Calculated properties

r2SCAN run on tetragonal Ti8Cu3Ag [P4/mmm] finished: ΔHf = -0.10 eV per atom
r2SCAN run on Zr5Ir2Bi2 [Cmce] finished: average net Bader charge per Zr atom = 1.55 e, average net Bader charge per Ir atom = -2.51 e, average net Bader charge per Bi atom = -1.37 e
r2SCAN+U run on monoclinic Li2SrNpF8 [C2] finished: magnetic moment = 0.25 μB per atom
r2SCAN run on YMoSi [Pnma] finished: volume-specific absorption cross-section σ_abs/V of a small sphere in H₂O (400–700 nm) = 13 μm²/μm³, volume-specific absorption cross-section σ_abs/V of a small sphere in H₂O (700–1350 nm) = 4.5 μm²/μm³
r2SCAN run on CrCo7 [P-6m2] finished: partial DOS of Cr 3d states at EF per eV and Cr atom = 0.60, partial DOS of Co 3d states at EF per eV and Co atom = 0.73
r2SCAN+rVV10 run on triclinic C14H14CdCl2N2O [P-1] finished: 2p-projected electron count per C site in the occupied bands = 2.8, barycentre of the filled part of the C 2p band referenced to the valence band edge Ev = -5.04 eV, 2p-projected electron count per O site in the occupied bands = 4.1, barycentre of the filled part of the O 2p band referenced to the valence band edge Ev = -4.90 eV, 3p-projected electron count per Cl site in the occupied bands = 5.7, barycentre of the filled part of the Cl 3p band referenced to the valence band edge Ev = -1.54 eV
r2SCAN run on cubic VFe2Zn [Fm-3m] finished: 3d-projected electron count per V site in the occupied bands = 4.0, normalized first moment of the occupied V 3d projected density of states about EF = -2.31 eV, 3d-projected electron count per Fe site in the occupied bands = 6.7, normalized first moment of the occupied Fe 3d projected density of states about EF = -3.02 eV, 3d-projected electron count per Zn site in the occupied bands = 9.9, normalized first moment of the occupied Zn 3d projected density of states about EF = -7.48 eV
r2SCAN run on NbPd3Al2 [P4/mmm] finished: shear modulus μ = 64.6 GPa, elastic modulus = 173 GPa, transverse contraction ratio = 0.34, crystal density = 8.70 g cm⁻³, K = 184 GPa, elastic anisotropy index Aᵁ = 1.6
r2SCAN run on tetragonal WPd8 [I4/mmm] finished: imaginary dielectric function ε2 (interband only) at 3 eV = 17, imaginary dielectric function ε2 (interband only) at 5 eV = 5.3
r2SCAN+rVV10 run on monoclinic Ca5LaTe6 [C2/m] finished: shortest Ca–Te distance = 3.14 angstrom, shortest La–Te distance = 3.22 angstrom
r2SCAN run on tetragonal Sc4TiRh5 [P4/mmm] finished: mean atomic volume = 16.2 Å³ per atom
r2SCAN+rVV10 run on cubic Rb2PuBr6 [Fm-3m] finished: mean atomic volume = 34.8 Å³ per atom